Compound	System	Method	Remark	Result
bare Ru(0001)	S atom (bonded to C, and to Ru of the surface) of intact adsorbed COS, coverage 0.99 per nm²	r²SCAN ΔSCF on r²SCAN+rVV10 geometries	its lab check passed, but had no case like this; at best metastable, as a reacted form is lower	S 2p3/2 BE (vs. E$_{F}$, one-point calibration to experiment) 163.63 eV
clean Co(0001)	S atom (bonded to H and C, and to 2 Co of the surface) of intact adsorbed BuSH, surface coverage 1.19 nm⁻²	r²SCAN ΔSCF on r²SCAN+rVV10 geometries	its lab check passed, but had no case like this; at best metastable, as a reacted form is lower	S 2p3/2 BE (vs. E$_{F}$, one-point calibration to experiment) 163.83 eV
fluorinated m-HfO$_{2}$(-111) at a coverage of 18.3 F atoms nm⁻²	S atom (bonded to H and C, and to Hf of the surface) of intact adsorbed MeSH, surface coverage 0.76 nm⁻²	PBEsol ΔSCF on r²SCAN+rVV10 geometries	its lab check passed, but had no case like this; the surface is metastable, as it has a lower form; a bond of the surface opens	S 2p3/2 binding energy (referenced to the vacuum level of the adsorbate-free surface, calibrated to one measured line) 170.00 eV
a-Al$_{2}$O$_{3}$-coated a-InGaZnO$_{4}$	added S atom (bonded to 1 Ga at 2.25 Å and 3 In at 2.55 to 2.77 Å; 1.6 Å into the amorphous InGaZnO4 from the interface) at an O vacancy with added S (charge 0; 1.6 Å into the amorphous InGaZnO4 from the interface) in a stack	PBEsol ΔSCF on HSE06 geometries	atoms' shifts narrowly missed their lab check; one small model of the interface	S 2p3/2 core-electron binding energy (CEBE) relative to E$_{v}$ of amorphous InGaZnO$_{4}$, after one-point calibration to experiment 160.06 eV